Computed values

* BAs (space group F-43m) doped with Cd to 1.1×10²¹ cm⁻³ (3.12% substitution of B), periodic dopants in the neutral charge state, lattice vectors of the r2SCAN-relaxed undoped host, spin-orbit effects omitted: TASK on r2SCAN geometries (remark: not checked against measurements; one dopant per cell can't show mixed charge states) free-hole density normalized to the dopant density (p/N_dop) 1
* InAlP2 (P-4m2) with 6.25% of the P sites occupied by C (1.4×10²¹ cm⁻³), ordered alloy, periodically repeated neutral dopants, lattice constants fixed at the undoped r2SCAN values, no SOC: LAK on r2SCAN geometries (remark: not checked against measurements) free-hole density normalized to the dopant density (p/N_dop) 1
* B-site-doped BP (F-43m) with 6.7×10²⁰ Be atoms per cm³ (1.56% of that sublattice), periodic dopants in the neutral charge state, lattice vectors of the r2SCAN-relaxed undoped host, spin-orbit effects omitted: HSE06 on r2SCAN geometries (remark: not checked against measurements) free-hole density normalized to the dopant density (p/N_dop) 1, computed undoped host band gap 1.963 eV
* Sb-doped 2H-MoSe2 (P63/mmc) with 1% of Se sites substituted (3.2×10²⁰ cm⁻³), bulk layered host at its undoped r2SCAN+rVV10 lattice constants, regularly spaced neutral dopants, without spin-orbit effects: TASK on r2SCAN+rVV10 geometries (remark: not checked against measurements) free-hole density normalized to the dopant density (p/N_dop) 1
* Al-site-doped AlAs (F-43m) with 6.8×10²⁰ Mg atoms per cm³ (3.12% of that sublattice), periodic dopants in the neutral charge state, lattice vectors of the r2SCAN-relaxed undoped host, spin-orbit effects omitted: r2SCAN (remark: not checked against measurements) free-hole density normalized to the dopant density (p/N_dop) 1
* Al-site-doped AlAs (F-43m) with 3.4×10²⁰ Zn atoms per cm³ (1.56% of that sublattice), periodic dopants in the neutral charge state, lattice vectors of the r2SCAN-relaxed undoped host, spin-orbit effects omitted: TASK on r2SCAN geometries (remark: not checked against measurements) free-hole density normalized to the dopant density (p/N_dop) 1
* P-doped 2H-MoS2 (P63/mmc) with 1.56% of S sites substituted (5.8×10²⁰ cm⁻³), bulk layered host at its undoped r2SCAN+rVV10 lattice constants, regularly spaced neutral dopants, without spin-orbit effects: r2SCAN on r2SCAN+rVV10 geometries (remark: not checked against measurements) free-hole density normalized to the dopant density (p/N_dop) 1
* GaAlAs2 (P-4m2) with Cd on 6.25% of the Ga sites (6.8×10²⁰ cm⁻³), ordered alloy, periodic array of neutral dopants, at the undoped r2SCAN lattice, no spin-orbit coupling: r2SCAN (remark: not checked against measurements) free-hole density normalized to the dopant density (p/N_dop) 1
* AlP (F-43m) with Be on 1.56% of the Al sites (3.8×10²⁰ cm⁻³), periodic array of neutral dopants, at the undoped r2SCAN lattice, no spin-orbit coupling: LAK on r2SCAN geometries (remark: not checked against measurements) free-hole density normalized to the dopant density (p/N_dop) 1
* Ga-site-doped GaP (F-43m) with 3.9×10²⁰ Cd atoms per cm³ (1.56% of that sublattice), periodic dopants in the neutral charge state, lattice vectors of the r2SCAN-relaxed undoped host, spin-orbit effects omitted: TASK on r2SCAN geometries (remark: not checked against measurements) free-hole density normalized to the dopant density (p/N_dop) 1
* BP (space group F-43m) doped with Si to 2.7×10²¹ cm⁻³ (6.25% substitution of P), periodic dopants in the neutral charge state, lattice vectors of the r2SCAN-relaxed undoped host, spin-orbit effects omitted: TASK on r2SCAN geometries (remark: not checked against measurements) free-hole density normalized to the dopant density (p/N_dop) 1
* AlSb (space group F-43m) doped with C to 1.1×10²¹ cm⁻³ (6.25% substitution of Sb), ordered doping with neutral centers, lattice parameters constrained to undoped r2SCAN+rVV10 values, excluding spin-orbit coupling: HSE06 on r2SCAN geometries (remark: not checked against measurements) free-hole density normalized to the dopant density (p/N_dop) 1, computed undoped host band gap 1.738 eV
* As-doped 2H-MoTe2 (P63/mmc) with 1% of Te sites substituted (2.6×10²⁰ cm⁻³), bulk layered host at its undoped r2SCAN+rVV10 lattice constants, regularly spaced neutral dopants, without spin-orbit effects: TASK on r2SCAN+rVV10 geometries (remark: not checked against measurements) free-hole density normalized to the dopant density (p/N_dop) 1
* C-doped InAlP2 (P4̅m2), 3.12% C_P, 6.8×10²⁰ cm⁻³, ordered alloy, periodically repeated neutral dopants, lattice constants fixed at the undoped r2SCAN values, no SOC: r2SCAN (remark: not checked against measurements) free-hole density normalized to the dopant density (p/N_dop) 1
* BP (F-43m) with C on 1.56% of the P sites (6.7×10²⁰ cm⁻³), periodic array of neutral dopants, at the undoped r2SCAN lattice, no spin-orbit coupling: HSE06 on r2SCAN geometries (remark: not checked against measurements) free-hole density normalized to the dopant density (p/N_dop) 1, computed undoped host band gap 1.964 eV
* zinc-doped GaAlAs2 (P-4m2) containing 6.8×10²⁰ cm⁻³ of substitutional Zn_Ga (6.25% of that sublattice), ordered alloy, periodically repeated neutral dopants, lattice constants fixed at the undoped r2SCAN values, no SOC: HSE06 on r2SCAN geometries (remark: not checked against measurements) free-hole density normalized to the dopant density (p/N_dop) 1, computed undoped host band gap 1.825 eV
* Al-site-doped AlSb (F-43m) with 5.4×10²⁰ Zn atoms per cm³ (3.12% of that sublattice), ordered doping with neutral centers, lattice parameters constrained to undoped r2SCAN+rVV10 values, excluding spin-orbit coupling: HSE06 on r2SCAN geometries (remark: not checked against measurements) free-hole density normalized to the dopant density (p/N_dop) 1, computed undoped host band gap 1.739 eV
* γ-InSe (R3m) doped with P on 6.25% of the Se sites (1.1×10²¹ cm⁻³), bulk, neutral dopants in a periodic supercell, site with 3 In neighbors below the layer midplane (along z), pristine r2SCAN+rVV10 lattice constants, 3m site symmetry, SOC neglected: r2SCAN on r2SCAN+rVV10 geometries (remark: not checked against measurements; another form is close in energy, and other methods may prefer it) free-hole density normalized to the dopant density (p/N_dop) 1
* In-site-doped InP (F-43m) with 6.1×10²⁰ Ca atoms per cm³ (3.12% of that sublattice), ordered doping with neutral centers, lattice parameters constrained to undoped r2SCAN+rVV10 values, excluding spin-orbit coupling: LAK on r2SCAN geometries (remark: not checked against measurements) free-hole density normalized to the dopant density (p/N_dop) 1
* In-site-doped InSb (F-43m) with 2.3×10²⁰ Mg atoms per cm³ (1.56% of that sublattice), ordered doping with neutral centers, lattice parameters constrained to undoped r2SCAN+rVV10 values, excluding spin-orbit coupling: LAK on r2SCAN geometries (remark: not checked against measurements) free-hole density normalized to the dopant density (p/N_dop) 1
* Si3Ge (P-4m2) with Al on 0.521% of the Si sites (1.9×10²⁰ cm⁻³), ordered alloy, periodic array of neutral dopants, site beside 2 Si and 2 Ge, at the undoped r2SCAN lattice, site symmetry mm2, no spin-orbit coupling: LAK on r2SCAN geometries (remark: not checked against measurements; another form is close in energy, and other methods may prefer it) free-hole density normalized to the dopant density (p/N_dop) 1
* magnesium-doped cubic BN (space group F-43m), 6.25% B-site substitution, 5.3×10²¹ cm⁻³, periodic dopants in the neutral charge state, lattice vectors of the r2SCAN-relaxed undoped host, spin-orbit effects omitted: HSE06 on r2SCAN geometries (remark: not checked against measurements) free-hole density normalized to the dopant density (p/N_dop) 1, computed undoped host band gap 5.787 eV
* diamond-structure Ge (Fd-3m) in which Cd replaces 1.56% of the atoms (N_Cd = 6.8×10²⁰ cm⁻³), neutral dopants in a periodic supercell, undoped r2SCAN lattice parameters, without SOC, CBM taken at L: HSE06 on r2SCAN geometries (remark: not checked against measurements) free-hole density normalized to the dopant density (p/N_dop) 2
* Sb-doped 2H-MoS2 (P63/mmc) with 1% of S sites substituted (3.7×10²⁰ cm⁻³), bulk layered host at its undoped r2SCAN+rVV10 lattice constants, regularly spaced neutral dopants, without spin-orbit effects: TASK on r2SCAN+rVV10 geometries (remark: not checked against measurements) free-hole density normalized to the dopant density (p/N_dop) 1